{"formula": "CS3Y4", "sg": "I4/mmm", "case": "N(S) defect (site 1 of 2), 1 in every 12 substituted", "xc": "DFT-LDA", "remark": "doubtful: it includes the strain energy of another functional's geometry", "energy of substitution [eV]": 0.99}
{"formula": "Cu2HgSiS4", "sg": "Pmn21", "case": "Se substituting for Hg, 1 in 4", "xc": "HSE", "energy of substitution [eV]": 2.90}
{"formula": "Y2CdSe4", "sg": "I41/amd", "case": "P substituting for Se, 1 in 16", "xc": "GGA-PBEsol", "energy of substitution [eV]": 2.47}
{"formula": "Ti4Co7Ge6 (titanium cobalt germanide)", "sg": "Im-3m", "case": "As(Ge) defect, 1 in every 12 substituted", "xc": "r2SCAN+rVV10", "energy of substitution [eV]": -0.11}
{"formula": "Pt2Pd4B (platinum palladium boride)", "sg": "Fddd", "case": "Fe(Pd) defect, 1 in every 16 substituted", "xc": "BEEF-vdW", "remark": "doubtful: it includes the strain energy of another functional's geometry", "energy of substitution [eV]": 0.09}
{"formula": "intermetallic Pd5Sn2", "sg": "C2/c", "case": "Bi(Sn) defect, 1 in every 8 substituted", "xc": "rev-vdW-DF2", "remark": "doubtful: it includes the strain energy of another functional's geometry", "energy of substitution [eV]": 0.62}
{"formula": "rhombohedral graphite (carbon)", "sg": "R-3m", "case": "Ge(C) defect, 1 in every 50 substituted", "xc": "DFT-LDA", "remark": "doubtful: it includes the strain energy of another functional's geometry", "energy of substitution [eV]": 5.48}
{"formula": "Nb3Cr3C (niobium chromium carbide)", "sg": "Fd-3m", "case": "Ta(Nb) defect, 1 in every 12 substituted", "xc": "r²SCAN", "energy of substitution [eV]": -0.21}
{"formula": "intermetallic BaSr2Cu", "sg": "R3m", "case": "Ca(Sr) defect (site 2 of 2), 1 in every 14 substituted", "xc": "MACE-MPA-0 (machine-learned potential)", "energy of substitution [eV]": 0.03}
{"formula": "Cu2ZnSiS4", "sg": "Pmn21", "case": "Sn substituting for Zn, 1 in 4", "xc": "GGA-PBEsol", "energy of substitution [eV]": 1.58}
{"formula": "cubic titanium(IV) sulfide", "sg": "Fd-3m", "case": "Ta(Ti) defect, 1 in every 16 substituted", "xc": "DFT-LDA", "remark": "doubtful: it includes the strain energy of another functional's geometry", "energy of substitution [eV]": 0.52}
{"formula": "CdZn3Te4", "sg": "R3m", "case": "Al substituting for Cd, 1 in 4", "xc": "optB88-vdW", "remark": "doubtful: it includes the strain energy of another functional's geometry", "energy of substitution [eV]": 0.54}
{"formula": "RuIr3", "sg": "P63/mmc", "case": "Co substituting for Ru, 1 in 6", "xc": "r2SCAN+rVV10", "energy of substitution [eV]": 0.05}
{"formula": "RhPtGe2", "sg": "Pmn21", "case": "Ag substituting for Rh, 1 in 8", "xc": "GGA-PBEsol", "energy of substitution [eV]": 1.66}
{"formula": "τ-manganese aluminum", "sg": "P4/mmm", "case": "Fe(Al) defect, 1 in every 16 substituted", "xc": "GGA-PBEsol", "energy of substitution [eV]": 0.67}
{"formula": "intermetallic TaFe2Al", "sg": "P4/mmm", "case": "Sn(Al) defect, 1 in every 8 substituted", "xc": "r2SCAN+SOC", "remark": "doubtful: it includes the strain energy of another functional's geometry", "energy of substitution [eV]": 1.90}